HISS predicts that an O vacancy with added F near the interface of amorphous ZrO2 on amorphous Al2O3 (1.8 Å into the amorphous ZrO2 from interface 1) (remark: one site in one model; shallow levels aren't counted) has a stable charge state q for any EF in the a-ZrO2 gap of 1 e.